First-principles data

Q: What does vdW-DF2 give for Ta3TiV6W2 (space group R3m) (remark: doubtful: it includes the strain energy of another functional's geometry)?
A: The alloy formation enthalpy from the R-3m parent compounds Ta2V3W and Ti2V3W is 0.982 meV atom⁻¹.